MoW2Nb in Imm2, shear strain of +5.4% between the [001] and [100] directions by PBE -> density of states N(E) averaged over approximately EF ± 0.2 eV 0.441 states/eV per atom, strain energy Es 15.79 meV per atom, shear stress 5.700 GPa
VTiGe2Si2 in F222, uniaxially strained by +1.6% along [100], zero transverse strain by PBE -> density of states N(E) averaged over approximately EF ± 0.2 eV 0.380 states/eV per atom, strain energy Es 3.244 meV per atom, uniaxial tensile stress (negative in compression) 4.357 GPa
AlPtTa6 in Pm-3, using the Mo6PtAl cell parameters by PBE (remark: doubtful) -> density of states N(E) averaged over approximately EF ± 0.2 eV 1.167 states/eV per atom
Sn2Mn3V3 in Pm, at 5 gigapascals by LDA (remark: doubtful) -> density of states N(E) averaged over approximately EF ± 0.2 eV 0.795 states/eV per atom, spin polarization near the Fermi level 6.52 %, maximum atom-resolved spin moment 1.828 μB
MoTaP2Cl2 in P-6m2, at 4 gigapascals by LDA -> density of states N(E) averaged over approximately EF ± 0.2 eV 0.619 states/eV per atom
LiAg2Cd in Fm-3m, on the lattice of MgAg2Cd by vdW-DF-cx -> density of states N(E) averaged over approximately EF ± 0.2 eV 0.303 states/eV per atom, ⟨vF⟩ 11.77 10⁵ m/s
WC-type vanadium monocarbide by PBE+rVV10L -> density of states N(E) averaged over approximately EF ± 0.2 eV 0.681 states/eV per atom, ⟨vF⟩ 2.783 10⁵ m/s, spin polarization near the Fermi level -10.25 %, maximum atom-resolved spin moment 0.605 μB
Mo4V in Fmmm, uniaxially strained by -4.5% along [100], zero transverse strain by vdW-DF-cx -> density of states N(E) averaged over approximately EF ± 0.2 eV 0.575 states/eV per atom